## Zn$_{2}$Ir$_{3}$MgY$_{3}$ (#38)
r2SCAN results
ρλ product along the least favorable axis: 24.0 ×10⁻¹⁶ Ω m²

## LaMgAg (P-6m2)
r2SCAN results
wavelength of the dip in R(λ): 450 nm
minimum reflectance of the dip: 49 %

## KCoTaSe3 (P21/m)
r2SCAN results
Co 3d projected DOS at the Fermi level (states/eV per Co atom): 0.35
Ta 5d projected DOS at the Fermi level (states/eV per Ta atom): 0.33
Se 4p projected DOS at the Fermi level (states/eV per Se atom): 0.027

## SrK$_{4}$Br$_{6}$ (#167)
r2SCAN+rVV10 shifted to the HSE06 gap results
direct absorption edge (α = 1 μm⁻¹): 5.55 eV
computed optical absorption onset relative to E$_{g}$: 0.08 eV
direct absorption edge (α = 10 μm⁻¹): 6.35 eV
α$_{dir}$(589 nm): 0.00 per μm
ideal PCE at 0.5 μm absorber thickness (direct transitions only): 0.0 %

## AmKSe$_{2}$ (#166)
r2SCAN+rVV10 results
centroid of the occupied Se 4p PDOS (E$_{F}$ = 0): -2.20 eV

## AlMoHf$_{2}$ (#123)
r2SCAN results
bulk modulus: 136 GPa

## MgSc$_{5}$As$_{6}$ (#12)
r2SCAN results
mean interband ε″ (800–2500 nm): 13

## AlGa$_{2}$Pt$_{2}$NiZr$_{3}$ (#38)
r2SCAN results
lightness (L*): 78
a* value: 1
CIELAB b*: 4
chroma C*: 4